Computed values

With r²SCAN+rVV10, we obtain for the reaction Si-N + H2O → Si-OH + H-N of one molecule with one Si-N bond in hydrogenated amorphous silicon carbonitride (a-SiCN:H, 21 at.% H, Si46N32C26H28 cell) (at one 1.79 Å bond picked for a low transition state and for a low product, with the attacked Si bonded to 1 H and 3 N, and the leaving N to 3 Si at angles of 89° and 120° to the bond, in the product) (remark: the glass is a bond-switching model) a Si···N separation of the attacked centre and the leaving atom of 3.55 Å, a d(Si–O) between the attacked atom and the O from the molecule of 1.66 Å, a distance between the O of the molecule and the transferred H of 4.00 Å and an internuclear distance r from the migrating H to the leaving-group N of 1.03 Å.
Calculations on the reaction O-H* + Ru(EtCp)(NC4H4) → O-Ru(EtCp)* + pyrrole (Ru(EtCp)(NC4H4) = (ethylcyclopentadienyl)(pyrrolyl)ruthenium) at a full inhibitor layer of acetic acid (bound by AcOH + OH* → C2H3O2* + H2O; 0.7 per nm²) on methylated amorphous SiO2 (a model of SiOCH), with 2.8 Si-CH3 and 1.4 OH per nm² (1.45 nm² cell, gas at 10 Pa) with transition-state theory on HSE06-D3(BJ)//r²SCAN+rVV10 (remark: not checked against measurements; one patch of a glass that a learned potential made; the slab may have a lower form; with estimated vibrations) yield an activation energy from the local Arrhenius slope for gaseous product desorption at 250 °C of 0.75 eV and a log10 of the rate coefficient for desorption of the gaseous product in s⁻¹ at 250 °C of 10.2.
With r²SCAN, we obtain for an O atom (neighbours Ga at 1.80 Å (which has 4 O), Zn at 1.94 Å (4 O), Zn at 1.99 Å (5 O); 3.3 Å from the defect) at an O vacancy (charge 0; the missing O was bonded to 2 In, 1 Ga and 1 Zn; nearest metals Ga at 1.5 Å, Zn at 1.8 Å, In at 2.0 Å, In at 2.5 Å and Zn at 3.3 Å) in amorphous InGaZnO4 (cooled at 3 K/ps) (remark: not checked against measurements; a learned potential made the glass; with the core hole its sign may differ) an O 1s XPS binding energy shift (initial-state approximation) referenced to the mean of all O sites in the defect-free film of -0.33 eV and a ΔEB(O 1s, initial state) with respect to the same site in the defect-free cell of -0.31 eV.
With PBEsol ΔSCF on r²SCAN+rVV10 geometries, we obtain for an F atom (in C5HF6O2; bonded to C; one of 6 alike) of reacted hexafluoroacetylacetone (enol) (split into C5HF6O2 (on Hf) and H (on O)) on a-HfO2 (6.7 OH/nm²) (θ = 0.84 nm⁻²) (remark: its lab check passed, but had no case like this; one small patch, and a learned potential made the glass; other products may be lower) a F 1s binding energy (referenced to the vacuum level of the adsorbate-free surface, calibrated to one measured line) of 692.64 eV.
With rev-vdW-DF2//r²SCAN+rVV10, we obtain for (cyclopentadienyl)trimethoxohafnium adsorbed on a full inhibitor layer of (dimethylamino)trimethylsilane (bound by SiMe3(NMe2) → SiC5H14N* + ½ H2; 2.0 per nm²), less one molecule per cell, on bare W(110) (1.48 nm² cell) (remark: not checked against measurements) a non-dissociative adsorption energy (negative if bound) of -2.71 eV.
Calculations on water-solvated Si(OH)3-C(SiH3)3 (prior to attack on the bond marked by the dash) with B3LYP-D4/C-PCM yield a length of the Si–C bond to the leaving group of 1.853 Å.
Calculations on an O atom (neighbours Ga at 1.87 Å (which has 4 O), Ga at 1.88 Å (4 O), Zn at 2.16 Å (5 O); 1.51 Å from the defect) at an O vacancy (charge +2; the missing O was bonded to 2 In, 1 Ga and 1 Zn; nearest metals Zn at 1.9 Å, Ga at 2.0 Å, In at 2.4 Å, In at 2.6 Å and Ga at 3.3 Å) in amorphous mixed oxide of indium, gallium and zinc in the atomic proportions 2:1:2 with r²SCAN (remark: not checked against measurements; a learned potential made the glass; without the cell's charged background, about 0.2 eV higher per unit of positive charge; with the core hole its sign may differ) yield an O 1s XPS binding energy shift (initial-state approximation) referenced to the mean of all O sites in the defect-free film of 0.56 eV and a ΔEB(O 1s, initial state) with respect to the same site in the defect-free cell of 1.05 eV.
With r²SCAN ΔSCF, we obtain for Rh incorporated on the Zr sublattice (Rh_Zr) in monoclinic ZrO2 (charge -1, atom: O with 3 Zr at 2.07 to 2.13 Å, 2.9 Å from the defect) (remark: such values missed their lab check) an O 1s BE shift referenced to the same crystallographic site in the pristine host of -0.83 eV, an O 1s XPS chemical shift vs. the mean of all oxygen sites in the defect-free crystal of -0.61 eV, an initial-state contribution to the O 1s core-level shift relative to the same site in the perfect crystal of -0.81 eV and a final-state term of the O 1s CLS (referenced to the equivalent site in the defect-free bulk) of -0.02 eV.
Calculations on the gas-phase reaction Al(CH3CH(CH2)CH3)Br2 → Al(CH3CHCH2)Br2 + CH3 with r²SCAN-D4//PBE0-D3(BJ) (remark: not checked against measurements) yield a molar reaction enthalpy at 298 K of 290.0 kJ/mol.
Calculations on the loosely packed step along the [1-100] direction on the (0001) facet of Co [P6_3/mmc] (unreconstructed monatomic steps, vicinal (1 1 -2 10) surface, terrace width 6.1 Å, averaged over the two alternating steps and over Co atoms with coordination number 6 (cutoff 2.92 Å)) with GGA-PBEsol yield an outward displacement from the bulk position normal to the vicinal surface of -0.14 Å, an average change from bulk in the lengths of bonds to neighboring atoms of -2.8 %, an εd − EF (occupied states only) of -2.04 eV and an atomic magnetic moment of 1.88 μB.
Calculations on vacancy-mediated Pt diffusion on the Rh sublattice in Rh [Fm-3m] (path: the lowest for long-range travel) with GGA-PBEsol (remark: a rival form or path lies close; this method missed its lab check) yield a migration volume (positive if pressure raises the barrier) of 2.8 Å^3, a minimum ∂Em/∂ε_biax over orientations, (111) plane, tensile strain positive of -91 meV/%, a rate of change of the diffusion barrier with equibiaxial tensile strain in the (111) plane, highest value over orientations of -63 meV/%, a lower limit over orientations of the slope of hopping barrier versus tensile strain, uniaxial loading along [100] of -139 meV/% and a highest change in migration barrier per unit tensile strain over all orientations, uniaxial stress along [100] of 39 meV/%.
Calculations on CN* on Cu(111) (simulation cell of 0.9 nm² in the surface plane) with rev-vdW-DF2 (remark: at best metastable in rev-vdW-DF2) yield a work function at a coverage of 11.1 per nm² of 8.78 eV, an average net Bader charge on each adsorbate at 11.1 nm^-2 of -0.45 e, a work function at a coverage of 13.3 per nm² of 9.85 eV and an average net Bader charge on each adsorbate at 13.3 nm^-2 of -0.37 e.
Calculations on a Zn atom (bonded to 4 O and 1 H; to 4 O without the defect; 2.00 Å from the defect) at an O vacancy holding two H (charge 0; as two H on metals; the missing O was bonded to 3 In and 1 Zn; nearest metals In at 2.1 Å, Zn at 2.3 Å, In at 2.5 Å, In at 2.6 Å and Zn at 3.4 Å) in amorphous mixed oxide of indium, gallium and zinc in the atomic proportions 1:1:2 with HSE06 on r²SCAN geometries (remark: such values missed their lab check; a learned potential made the glass; includes a lasting rearrangement of the glass) yield a ⁶⁷Zn quadrupole coupling constant (C_Q) of 25.3 MHz.
With r²SCAN, we obtain for an O atom (bonded to 3 Ga at 1.86 to 2.10 Å) in amorphous In-Ga oxide (In:Ga = 1:5) (defect-free, quenched sample 2) (remark: such values missed their lab check; a learned potential made the glass) a ¹⁷O NMR quadrupolar coupling parameter C_Q of 5.35 MHz and a quadrupolar asymmetry parameter ηQ of 0.69.
With PBEsol ΔSCF on r²SCAN geometries, we obtain for interstitial Si in β-Si3N4 [P63/m] (charge +2, atom: Si with 4 N at 2.06 to 2.52 Å and 1 Si at 2.62 Å, part of the defect) (remark: such values missed their lab check; the frozen core may make Si's shifts 10 to 20% too large; less sure, as charge may have moved towards the hole) a Si 2p core-level binding energy shift from the defect-free crystal of 1.29 eV.
Calculations on HfI4 adsorbed on bare cubic TaN(100), distorted (1.54 nm² surface unit cell, gas-phase pressure of 10 Pa) with transition-state theory on rev-vdW-DF2//r²SCAN+rVV10 (remark: not checked against measurements; a structure isn't fully relaxed; its electronic state is in doubt; the ideal slab's distortion is peculiar to this cell) yield a base-10 logarithm of the equilibrium fractional coverage of the intact adsorbate at 250 °C, without reactions of 0.0.